{"compound": "cubic SiC", "space_group": "F-43m", "system": "He interstitial at the C-core 90° Shockley partial dislocation, Burgers vector 1/6⟨112⟩, line along ⟨110⟩, glide plane (111), core structure: glide set, with the double-period reconstruction, one defect per 12.3 Å of line", "method": "HSE06 on r²SCAN geometries", "remark": "the same calculation in r2SCAN missed its lab check in Si", "defect–dislocation binding energy for q = 0, positive for attraction [eV]": 1.15}
{"compound": "cubic Si", "space_group": "Fd-3m", "system": "Si-site Cr impurity at the 30-degree Shockley partial dislocation, Burgers vector 1/6⟨112⟩, line along ⟨110⟩, glide plane (111), core structure: glide set, with its core atoms paired along the line, one defect per 15.4 Å of line", "method": "r²SCAN", "remark": "this method missed its lab check", "dislocation binding energy with the Fermi level at the middle of the band gap, positive if attractive, defect charge 0 in the bulk and -1 at the dislocation core [eV]": 0.53, "defect–dislocation binding energy for q = 0, positive for attraction [eV]": 0.49, "defect–dislocation binding energy for q = -1, positive for attraction [eV]": 0.92}
{"compound": "cubic InP", "space_group": "F-43m", "system": "In-site Ge at the 90° P-core Shockley partial, Burgers vector 1/6⟨112⟩, line along ⟨110⟩, glide plane (111), core structure: glide set, with the double-period reconstruction, one defect per 16.7 Å of line", "method": "dielectric-dependent r²SCAN hybrid on r²SCAN geometries", "remark": "the same calculation in r2SCAN missed its lab check in Si; includes the potential of a charged line, which depends on the cell", "defect–dislocation binding energy for q = +1, positive for attraction [eV]": 0.18}
{"compound": "cubic C", "space_group": "Fd-3m", "system": "interstitial oxygen atom at a 90° Shockley partial dislocation, Burgers vector 1/6⟨112⟩, line along ⟨110⟩, glide plane (111), core structure: glide set, with the double-period reconstruction, one defect per 10.1 Å of line", "method": "HSE06 on r²SCAN geometries", "remark": "the same calculation in r2SCAN missed its lab check in Si", "defect–dislocation interaction energy, attraction counted as positive, Fermi energy 0.01 eV above the valence band edge [eV]": 5.84, "defect–dislocation interaction energy, attraction counted as positive, Fermi energy 4.81 eV above the valence band edge [eV]": 5.84}
{"compound": "cubic GaAs", "space_group": "F-43m", "system": "Be_Ga at the As core of the vacancy-type Frank partial, 1/3⟨111⟩ partial dislocation, line along ⟨110⟩, fault in the (111) plane, core configuration of lowest energy found, periodic images of the defect 16.0 Å apart along the line", "method": "dielectric-dependent r²SCAN hybrid on r²SCAN geometries", "remark": "the same calculation in r2SCAN missed its lab check in Si; includes the potential of a charged line, which depends on the cell", "defect–dislocation binding energy for q = -1, positive for attraction [eV]": 0.05}
{"compound": "cubic BAs", "space_group": "F-43m", "system": "B-site Ge at the 90° As-core Shockley partial, Burgers vector 1/6⟨112⟩, line along ⟨110⟩, glide plane (111), core structure: glide set, with the double-period reconstruction, one defect per 13.5 Å of line", "method": "HSE06 on r²SCAN geometries", "remark": "the same calculation in r2SCAN missed its lab check in Si; the core shifts or is rebuilt, so it depends on the defects' spacing; includes the potential of a charged line, which depends on the cell", "binding energy of the defect to the dislocation, positive for attraction, Fermi level 46% of the way from VBM to CBM, charge state -1 at the core vs +1 in the bulk [eV]": 1.46, "defect–dislocation binding energy for q = +1, positive for attraction [eV]": 0.69}
{"compound": "hexagonal AlN", "space_group": "P6₃mc", "system": "V substituting for Al at a mixed (a+c) threading dislocation, b = 1/3⟨11-23⟩, line direction [0001], slip plane (1-100), lowest-energy core found, one defect every 10.0 Å along the line", "method": "r²SCAN", "remark": "this method missed its lab check in Si; may not be converged with the cell's size", "defect–dislocation binding energy for q = 0, positive for attraction [eV]": 1.13, "defect–dislocation binding energy for q = +2, positive for attraction [eV]": 1.93, "defect–dislocation binding energy for q = +1, positive for attraction [eV]": 1.35, "defect–dislocation binding energy for q = -1, positive for attraction [eV]": 2.31}
{"compound": "cubic Ge", "space_group": "Fd-3m", "system": "Ag interstitial at the perfect screw dislocation, Burgers vector 1/2⟨110⟩, line along ⟨110⟩, core structure: glide set, reconstructed with a double period, one defect per 16.1 Å of line", "method": "HSE06 on r²SCAN geometries", "remark": "the same calculation in r2SCAN missed its lab check in Si; the clean core has a lower form, which was corrected for; an electronic state is unsure", "defect–dislocation binding energy for q = +1, positive for attraction [eV]": 1.27}
{"compound": "cubic GaP", "space_group": "F-43m", "system": "P-site C at the 30° Ga-core Shockley partial, Burgers vector 1/6⟨112⟩, line along ⟨110⟩, glide plane (111), core structure: glide set, with its core atoms paired along the line, one defect per 15.4 Å of line", "method": "HSE06 on r²SCAN geometries", "remark": "the same calculation in r2SCAN missed its lab check in Si; only the best place tried, as it's hardly bound or is repelled; includes the potential of a charged line, which depends on the cell", "dislocation binding energy with the Fermi level at the middle of the band gap, positive if attractive, defect charge -1 in the bulk and +1 at the dislocation core [eV]": 0.09}
{"compound": "cubic AlAs", "space_group": "F-43m", "system": "substitutional B on the Al site at the As-core undissociated 60° dislocation, Burgers vector 1/2⟨110⟩, line along ⟨110⟩, glide plane (111), core structure: glide set, with a 5/7 ring and a single period, one defect per 16.1 Å of line", "method": "dielectric-dependent r²SCAN hybrid on r²SCAN geometries", "remark": "the same calculation in r2SCAN missed its lab check in Si", "defect–dislocation binding energy for q = 0, positive for attraction [eV]": 0.64}
{"compound": "cubic CdTe", "space_group": "F-43m", "system": "V_Cd at the Te core of the 30° Shockley partial dislocation, b = 1/6⟨112⟩, ξ ∥ ⟨110⟩, slip plane (111), lowest-energy core configuration found, one defect every 18.5 Å along the line", "method": "dielectric-dependent r²SCAN hybrid on r²SCAN geometries", "remark": "the same calculation in r2SCAN missed its lab check in Si", "binding energy of the defect to the dislocation, positive for attraction, Fermi level 57% of the way from VBM to CBM, charge state 0 at the core vs -2 in the bulk [eV]": 0.66}
{"compound": "cubic Pt", "space_group": "Fm-3m", "system": "Rh solute substituting for Pt at the 60° dislocation with Burgers vector 1/2⟨110⟩, slip vector 1/2⟨110⟩ on (111), line sense along ⟨110⟩, one defect per 8.3 Å of dislocation length", "method": "r²SCAN on PBEsol geometries", "remark": "this method missed its lab check in other metals; only the best place tried, as it's hardly bound or is repelled", "defect–dislocation binding energy, positive for attraction [eV]": 0.01}
{"compound": "hexagonal GaN", "space_group": "P6₃mc", "system": "As substituting for N at an a-type threading edge dislocation (TED), Burgers vector 1/3⟨11-20⟩, line along [0001], glide plane (1-100), core structure: 8 ring, one defect per 10.4 Å of line", "method": "r²SCAN", "remark": "this method missed its lab check in Si; the clean core has a lower form, which was corrected for; the core shifts or is rebuilt, so it depends on the defects' spacing", "defect–dislocation interaction energy, attraction counted as positive, Fermi energy 0.5 eV above the valence band edge [eV]": 4.49, "defect–dislocation interaction energy, attraction counted as positive, Fermi energy 2.03 eV above the valence band edge [eV]": 3.75}
{"compound": "Al", "space_group": "Fm-3m", "system": "interstitial O at the 1/2⟨110⟩ 60° dislocation, Burgers vector 1/2⟨110⟩, line along ⟨110⟩, glide plane (111), one defect per 8.5 Å of line", "method": "r²SCAN on PBEsol geometries", "remark": "this method missed its lab check", "defect–dislocation binding energy, positive for attraction [eV]": 0.21}
{"compound": "Ag", "space_group": "Fm-3m", "system": "Bi on Ag's site at the 1/2⟨110⟩ edge dislocation, Burgers vector 1/2⟨110⟩, line along ⟨112⟩, glide plane (111), one defect per 9.9 Å of line", "method": "RPBE on PBEsol geometries", "remark": "the same calculation in r2SCAN missed its lab check", "defect–dislocation binding energy, positive for attraction [eV]": 0.30}